First-principles data

Os on Zr's site in monoclinic ZrO2 (P21/c) (charge -3, spin 1/2, about C1 symmetry, nucleus: Zr with 7 O at 2.06 to 2.22 Å, 3.55 Å from the atom with the most spin) was studied in hybrid DFT (HSE06) (remark: hardly checked against measurements for such a metal; this charge is never the stable one; the isotropic part is numerically unsure by about 3 MHz; the isotropic part lacks core polarization), where its ⁹¹Zr Fermi contact term A$_{iso}$ equals -5.30 MHz.
The $\mathrm{Al_{Zr}}$–$\mathrm{W_{Hf}}$ pair in ordered Hf$_{0.5}$Zr$_{0.5}$O$_{2}$ (Pc) (polar orthorhombic phase, Hf and Zr in alternate (001) planes, charge -2, spin 3/2, about C1 symmetry, nucleus: Zr with 7 O at 2.02 to 2.41 Å, 3.06 Å from the atom with the most spin) was studied in hybrid DFT (HSE06) (remark: hardly checked against measurements for such a metal; the isotropic part is numerically unsure by about 3 MHz; the isotropic part lacks core polarization), where its ⁹¹Zr Fermi contact term A$_{iso}$ equals 4.95 MHz.